At the MS-B86bl level, a (110)-oriented surface of cubic SnAgMg (space group F-43m, cubic) (18.2 Å thick) shows a density of states within about 0.2 eV of the Fermi level of 0.395 states/eV per atom.

At the HISS level, orthorhombic Ag3Cu3Ti4 (space group Amm2, orthorhombic) (remark: not the ground state; doubtful) shows a volume of 16.2 Å³/atom.

According to PBEsol, rhombohedral Cu2NiMg4 (space group R-3m, rhombohedral) (remark: without LO-TO splitting) has a highest zone-center phonon frequency of 299 cm-1.

At the r2SCAN-L level, a neutral phosphorus self-interstitial (P_i) in orthorhombic Ga3P2As (space group Pmn2_1, orthorhombic) (relative to the pure elements, supercell of 24 atoms) (remark: doubtful: it includes the strain energy of another functional's geometry) shows a formation energy of 3.59 eV.

According to r2SCAN, the (100) surface of V3Ru5 (space group Pbam) (5.2 Å film) has a work function of 4.33 eV.

At the HSE06 level, monoclinic VTa3Hf2C6 (space group C2/m, monoclinic) (remark: doubtful: it includes the strain energy of another functional's geometry) shows a formation energy of -0.80 eV/atom.

At the HSE06 level, a (100)-oriented surface of orthorhombic FeLaSi2 (space group Cmcm, orthorhombic) (8.2 Å thick) (remark: doubtful: it includes the strain energy of another functional's geometry) shows a surface energy of 0.63 J/m2.

According to HSE06, a (110)-oriented surface of monoclinic CaLi2I4 (space group C2/m, monoclinic) (4.3 Å thick) has a calculated smallest direct gap of 4.800 eV.

According to r2SCAN, monoclinic Zn8HgCdS2Te8 (space group Cm, monoclinic) has a density of 5.704 g/cm³, a mean distance to the nearest neighbour of 2.575 Å, a lattice constant a of 35.26 Å, a lattice constant b of 4.290 Å, a lattice constant c of 7.414 Å and a β of the conventional cell of 94.11 °.

At the rVV10 level, trigonal U2N2Te (space group P-3m1, trigonal) shows a density of states within about 0.4 eV of the Fermi level of 1.596 states/eV per atom, a spin polarisation near the Fermi level of 84.57 % and a largest spin moment on one atom of 1.547 μB.

According to r2SCAN, monoclinic Sn2Ge3Si (space group Cm, monoclinic) has a shear modulus (Hill average) of 43.62 GPa, a Young's modulus (Hill average) of 106.0 GPa, a Poisson's ratio (Hill average) of 0.215, a longitudinal speed of sound in a polycrystal of 4.835 km/s, a transverse speed of sound in a polycrystal of 2.912 km/s and an elastic Debye temperature of 323.6 K.

At the MACE-MPA-0 (machine-learned potential) level, orthorhombic Pt5Co (space group Cmmm, orthorhombic) shows a volume of 15.0 Å³/atom.

According to PBEsol, a (001)-oriented surface of tetragonal Cr2V (space group I4/mmm, tetragonal) (4.3 Å thick) (remark: doubtful) has a density of states within about 0.2 eV of the Fermi level of 1.354 states/eV per atom, a spin polarisation near the Fermi level of 13.81 % and a largest spin moment on one atom of 1.845 μB.

According to HSE06, the (010) surface of WSi2C3 (space group Imm2) (9.6 Å film) has a work function of 5.39 eV.

According to HSE06, a (100)-oriented surface of tetragonal VTlK2Se4 (space group I-42m, tetragonal) (7.8 Å thick) has a surface energy of 0.16 J/m2.

At the SOGGA level, monoclinic AlCuAg2Te4 (space group C2, monoclinic) shows a density of states within about 0.4 eV of the Fermi level of 0.559 states/eV per atom.

According to LAK, neutral platinum on the indium site (Pt_In) in tetragonal InPt4P (space group P4/mmm, tetragonal) (24-atom host supercell) has a density of states within about 0.4 eV of the Fermi level of 0.397 states/eV per atom.

At the HSE06 level, an aluminum substitutional on tin (Al_Sn) (site 2 of 2) in monoclinic TaSnO3 (space group C2, monoclinic) (site fraction 1/6) (remark: doubtful) shows a calculated widest gap near the Fermi level of 0.872 eV, a net spin moment of the cell of 0.000 μB and a largest spin moment on one atom of 0.000 μB.

At the r2SCAN level, a (100)-oriented surface of tetragonal Hf2Ge (space group I4/mcm, tetragonal) (6.5 Å thick) shows a mean distance to the nearest neighbour of 2.723 Å, a distance between the film's outermost nuclei of 4.932 Å and a shortest distance between two atoms of 2.647 Å.

At the PBEsol level, a (100)-oriented surface of orthorhombic GeO2 (space group Pnma, orthorhombic) (4.8 Å thick) shows a surface energy of 0.86 J/m2.

At the r2SCAN level, Li6VSbO8 (space group P2) (remark: doubtful) shows a hole mass (harmonic mean over directions) of 1.841 m_e.

At the N12 level, triclinic Hg5Cd3O8 (space group P1, triclinic) (remark: doubtful: it includes the strain energy of another functional's geometry) shows a formation energy of -0.51 eV/atom.

At the r2SCAN level, a silver substitutional on nickel (Ag_Ni) in tetragonal Al3Ni2Rh (space group P4/mmm, tetragonal) (site fraction 1/8) shows a lattice constant a of 2.920 Å, a lattice constant c of 8.871 Å, a mean distance from the doped site to its 8 nearest neighbours of 2.612 Å and a change in volume per atom of 2.772 %.

At the LDA level, a barium substitutional on strontium (Ba_Sr) in rhombohedral RhScSr3O6 (space group R-3c, rhombohedral) (site fraction 1/12) shows a calculated widest gap near the Fermi level of 2.129 eV and a calculated gap between filled and empty levels of 2.129 eV.